With r2SCAN, we obtain for Tl$_2$Pb$_2$FeO$_6$ (I4/mmm) a net magnetic moment μ of 0.33 μ_B/atom.

Calculations on Ti2AgIn (P4mm) (+2% uniaxial strain along [100]) with LDA yield a unit cell dimension c of 6.390 Å, a mass per unit volume of 7.794 g/cc, a mean nearest-neighbour (NN) spacing of 2.770 Å, a shortest center-to-vertex distance in the Ti coordination polyhedron of 2.715 Å, a longest center-to-vertex distance in the Ti coordination polyhedron of 3.360 Å and a mean strain normal to the load axis of -1.180 %.

Calculations on Fe$_2$CoNi (Pmmm) (uniaxial [010] strain of -1%) with PBEsol yield a D(E) averaged from about 0.2 eV below to about 0.2 eV above E$_F$ of 1.088 states/eV per atom, a ⟨v$_F$⟩ of 2.793 10⁵ m/s, a spin polarization near E$_F$ of -42.37 % and a largest on-site spin moment of 2.521 μB.

Calculations on Zn$_2$SnGeO$_6$ (R3) ((10$\bar{1}$0) in-plane biaxial strain of +0.8%) with rigid-ion Morse (force field) yield a mean atomic volume of 10.3 Å^3/atom.